DFT results

Hf3RuAl3Si2 (P-62m) / r2SCAN / reflectance trough wavelength 510 nm / dip reflectance 47 %
La4AsSe3 (Pm-3m) / r2SCAN+rVV10 / reflectance trough wavelength 660 nm / dip reflectance 11 %
SrRhAl9 (P6_3/mmc) / r2SCAN / reflectance trough wavelength 540 nm / dip reflectance 63 %
CaPdPb (P-62m) / r2SCAN / reflectance trough wavelength 400 nm / dip reflectance 39 %
MgAg2Au (I-4m2) / r2SCAN / reflectance trough wavelength 480 nm / dip reflectance 58 %
SrPdN (P4_2/mmc) / r2SCAN / reflectance trough wavelength 520 nm / dip reflectance 21 %
Ca2CuIn3 (Cm) / r2SCAN / reflectance trough wavelength 410 nm / dip reflectance 51 %
YAg2Zn5 (Immm) / r2SCAN / reflectance trough wavelength 430 nm / dip reflectance 53 %